{"formula": "amorphous oxide of In and Ga in the atomic ratio 1:1", "case": "O atom (bonded to 2 In and 1 Ga at 1.82 to 2.15 Å) (the higher in coupling of 2 such), defect-free quenched configuration #1", "xc": "LAK on r²SCAN geometries", "remark": "such values missed their lab check; a learned potential made the glass", "quadrupole coupling C_Q of ¹⁷O [MHz]": 5.31}
{"formula": "polar o-phase (Pca21) HfO2 (011) film with 8 layers of metal ions and vacuum on both sides", "case": "c as the polar axis, uptake of 1 H2O per surface in a 37 Å² cell", "xc": "r²SCAN+rVV10", "remark": "not checked against measurements", "change from the bulk in the spacing between cation layers 7 and 8 (counted from the polarization's positive face) [%]": -10.9}
{"formula": "amorphous InGaZnO_x (In/Ga/Zn molar ratio 2/1/1)", "case": "O atom (bonded to 1 In and 2 Ga at 1.89 to 2.06 Å), defect-free quenched configuration #5", "xc": "LAK on r²SCAN geometries", "remark": "such values missed their lab check; a learned potential made the glass", "quadrupole coupling C_Q of ¹⁷O [MHz]": 4.43}
{"formula": "surface reaction SiIOCH(CH2N(CH3)2)(CH3)(ads) → dmap(ads) + SiI(ads) on δ-Ni2Si(100) (Ni termination, b < a < c)", "case": "dmap: 1-dimethylamino-2-propoxide", "xc": "harmonic transition-state theory on rev-vdW-DF2", "remark": "this method missed its lab check on barriers; a bond is so stretched that an adsorbate may be little more than its pieces; further bonds break past the saddle", "log10 of the backward rate constant in s⁻¹ (300 °C, per site at unit coverages)": 6.3}
{"formula": "Ag⁺ + OH⁻ ion-pair channel in electron collisions with gas-phase Ag(OH)", "xc": "r²SCAN-D4//ωB97X-D3(BJ)", "remark": "not checked against measurements", "thermochemical threshold energy at 0 K [eV]": 8.49}
{"formula": "Ge", "case": "Cr substitutional (CrGe), charge state -1, 3 unpaired electrons, free-carrier scattering neglected, defect concentration 1 × 10²⁰ cm⁻³", "xc": "r²SCAN + T-matrix and Boltzmann transport", "remark": "this method missed its lab check on dopants that give free carriers; leaves out scattering by the defect's spin or reorientation", "mean phonon-defect scattering rate from the mass change alone (0.5 THz) [ns⁻¹]": 0.00087, "mean phonon-defect scattering rate from the mass change alone (1 THz) [ns⁻¹]": 0.015, "mean phonon-defect scattering rate from the mass change alone (1.5 THz) [ns⁻¹]": 0.10, "mean phonon-defect scattering rate from the mass change alone (2 THz) [ns⁻¹]": 0.73, "mean phonon-defect scattering rate from the mass change alone (3 THz) [ns⁻¹]": 3.2, "mean phonon-defect scattering rate from the mass change alone (4 THz) [ns⁻¹]": 2.0}
{"formula": "SrTiO3/CaZrO3 superlattice (perovskite structure, (110) orientation)", "case": "1 and 1 cation planes in turn, stress-free, space group Ccc2", "xc": "r²SCAN+rVV10", "remark": "not checked against measurements", "mean bond length of Ti [Å]": 1.920, "shortest bond of Ti [Å]": 1.792, "effective coordination number of Ti": 4.9, "largest displacement of Ti from its ideal site [Å]": 0.25, "largest displacement of O from its ideal site [Å]": 0.50}
{"formula": "V_O filled by one H in low-density amorphous InGaZnO4 (mass density 5.53 g/cm³)", "case": "mean across sites", "xc": "HSE06 (relaxed in HSE06)", "remark": "a learned potential made the glass; not checked against measurements; leaves out levels buried in the valence band, so may be too shallow; some of its traps are shallow in r2SCAN, and may ionise in a larger cell", "filled Kohn-Sham defect level relative to the conduction band minimum (charge -1) [eV]": -1.13}